Computed values

* P substituting for Ir at the metastable form of the coincidence interface of IrAl(110) with O-terminated α-quartz SiO2(0001), Γ = 1/1.27 atoms/nm², 10:6 interface supercell, twisted by 0°, SiO2 lattice strained 1.4% and -0.6%: RPBE (remark: not checked against measurements; an idealized interface, with no sites tried inside the SiO2; the partner has distorted; the clean interface may be only metastable) energy of the solute at its most stable segregation site minus that on a substitutional site in bulk IrAl -4.88 eV
* dimerized Si(100)-(2×1) surface saturated with one H atom per dimer atom, inhibitor layer of 3-hexyne (bound by hexyne + H* → C6H11*), slab cell with a surface area of 1.18 nm²: rev-vdW-DF2//r²SCAN+rVV10 (remark: r2SCAN+rVV10 missed its lab check on layers' densities and losses; this layer may not form) saturation coverage, until sites run out or further molecules gain over 0.5 eV less than the first 3.4 molecules per nm²
* monoclinic (P21/c) HfO2 with Er on 12.5% of the cation sites and compensating vacancies on 3.12% of the O sites, stress-free, one quasi-random Hf28Er4O62 cell: r²SCAN+rVV10 (remark: not checked against measurements) ε_∞ (mean) 4.46
* (213) boundary between twin-related β-Sn grains: RPBE (remark: not checked against measurements; a lower structure may exist; may depend on the cell's size) separation energy 0.39 J m⁻²